Formula  System  Theory  Mean Mg–N distance (defect Mg to 3 N neighbours) [Å]
GaN  Fe incorporated on the Ga sublattice complexed with Mg incorporated on the Ga sublattice, q = 0, point group Cs  RPBE at r2SCAN's lattice  2.020